Calculated properties

r2SCAN meta-GGA predicts that a Ga atom (neighbours O at 1.91, 1.92, 1.94, 1.96 and 1.98 Å; nearest metal Ga at 2.83 Å; 4.82 Å from the defect) at an O vacancy (charge +1; the missing O was bonded to 2 Ga and 1 Zn; nearest metals Ga at 1.6 Å, Zn at 2.0 Å, Ga at 2.5 Å, Ga at 2.8 Å and Ga at 3.2 Å) in non-crystalline Ga-Zn oxide of metal composition Ga:Zn = 5:1 (remark: not checked against measurements; a learned potential made the glass; this method's Ga and In couplings were 30 to 70% too small in two measured radicals; the isotropic part lacks core polarization; this form is never the stable one in HSE06) has a ⁶⁹Ga isotropic hyperfine coupling constant of 60.1 MHz, a ⁶⁹Ga hyperfine tensor principal component with the smallest absolute value of 58.4 MHz, an intermediate-magnitude principal value of the ⁶⁹Ga hyperfine tensor of 58.5 MHz and a ⁶⁹Ga HFC tensor principal value of greatest magnitude of 63.4 MHz. r2SCAN meta-GGA predicts that a Ga atom (neighbours O at 1.82, 1.83 and 1.83 Å; nearest metal Zn at 2.77 Å; 1.51 Å from the defect) with the most spin in its sphere at an O vacancy (charge +1; the missing O was bonded to 1 Ga and 2 Zn; nearest metals Ga at 1.5 Å, Zn at 1.8 Å, Zn at 2.1 Å, Zn at 3.4 Å and Ga at 3.6 Å) in InGaZnO4 in a low-density amorphous state at 5.24 g/cm³ (remark: not checked against measurements; a learned potential made the glass; this method's Ga and In couplings were 30 to 70% too small in two measured radicals; the isotropic part lacks core polarization; this form is never the stable one in HSE06) has a ⁶⁹Ga isotropic hyperfine coupling constant of 924 MHz, a ⁶⁹Ga hyperfine tensor principal component with the smallest absolute value of 870 MHz, an intermediate-magnitude principal value of the ⁶⁹Ga hyperfine tensor of 872 MHz and a ⁶⁹Ga HFC tensor principal value of greatest magnitude of 1029 MHz. r2SCAN meta-GGA gives a Ga atom (neighbours O at 1.88, 1.89, 1.90, 2.01 and 2.09 Å; nearest metal Ga at 2.80 Å; 4.26 Å from the defect) at an O vacancy (charge +1; the missing O was bonded to 2 Ga; nearest metals Ga at 1.8 Å, Ga at 1.9 Å, Ga at 2.6 Å, Ga at 3.6 Å and Ga at 3.6 Å) in non-crystalline Ga2O3 (remark: not checked against measurements; a learned potential made the glass; the structure isn't a minimum in HSE06; this method's Ga and In couplings were 30 to 70% too small in two measured radicals; the isotropic part lacks core polarization; this form is never the stable one in HSE06) a ⁶⁹Ga isotropic hyperfine coupling constant of 26.7 MHz, a ⁶⁹Ga hyperfine tensor principal component with the smallest absolute value of 25.2 MHz, an intermediate-magnitude principal value of the ⁶⁹Ga hyperfine tensor of 25.3 MHz and a ⁶⁹Ga HFC tensor principal value of greatest magnitude of 29.4 MHz.